| Crystal | Space group | System | Functional | Remark | Result |
|---|---|---|---|---|---|
| AlRh | Pm$\bar{3}$m, cubic | vacancy-mediated lithium diffusion, on the Rh sublattice, in a pair with one Rh vacancy | RPBE on r2SCAN geometries | not checked against measurements | solute-vacancy binding energy (positive if they attract) 0.06 eV |
| Al2O3 on cation-terminated In0.5Ga0.5As(001) | - | O atom (bonded to 3 Al at 1.75 to 1.86 Å; 1.6 Å from the defect's centre; 2.2 Å into the amorphous Al2O3 from the interface) at an O vacancy (charge 0; 1.7 Å into the amorphous Al2O3 from the interface) in a stack | HSE06 | one small model of the interface; the alloy is an ordered stand-in; includes a wider rearrangement of the stack; its carriers may lie in a trap of the stack's own | intrinsic-atomic-orbital (IAO) charge of O (ground state) -0.89 e |